Simulation summary

Task: estimate the DFT-PBEsol result for TiPt2Cu [P4/mmm].
Answer: volume 14.2 Å³ per atom

Q: What does DFT-r2SCAN give for orthorhombic Ti₅TaCo₆ [Cmmm]?
A: The volume is 13.5 Å³ per atom.

Task: estimate the r2SCAN+D3(BJ)-ATM result for tetragonal Zr₄AgZn [P4/mmm].
Answer: volume 20.6 Å³ per atom

Task: estimate the DFT (LDA) result for monoclinic SbSeCl [P2₁/m].
Answer: volume 26.5 Å³ per atom